We ran DFT (r2SCAN) on Hg<sub>2</sub>ZnSb<sub>2</sub> (space group P3m1) ((0001) biaxial strain, ε = -0.5%) and found that its ε<sub>⊥</sub> (normal to the (0001) plane) is 0.476 %.

We ran DFT (r2SCAN) on nickeline (NiAs) (space group P63/mmc) (+1.5% biaxial strain in the (0001) plane) and found that its ε<sub>⊥</sub> (normal to the (0001) plane) is -1.228 %.

We ran DFT (r2SCAN) on TaNiGa (space group P-62m) (-2% biaxial strain in the (0001) plane) and found that its ε<sub>⊥</sub> (normal to the (0001) plane) is 2.539 %.

When HfTiNi<sub>2</sub>Si<sub>2</sub> (space group R3m) ((0001) biaxial strain, ε = -1%) is calculated with hybrid DFT (HSE06), the ε<sub>⊥</sub> (normal to the (0001) plane) is 0.655 %.